Simulation summary

r2SCAN meta-GGA run on HfZr3Ru4 (R-3m), Mössbauer signal from 99Ru nuclei finished: mean isomer shift against Ru metal = -0.06 mm/s
r2SCAN meta-GGA run on CaLa3Ru (P1), Mössbauer signal from 99Ru nuclei finished: mean isomer shift against Ru metal = 0.24 mm/s
r2SCAN meta-GGA run on Hf2Ru5SiB2 (P4/mbm), Mössbauer signal from 99Ru nuclei finished: mean isomer shift against Ru metal = -0.24 mm/s
r2SCAN meta-GGA run on MnRu5Ir6 (Cmmm), 99Ru Mössbauer spectrum finished: mean isomer shift against Ru metal = -0.11 mm/s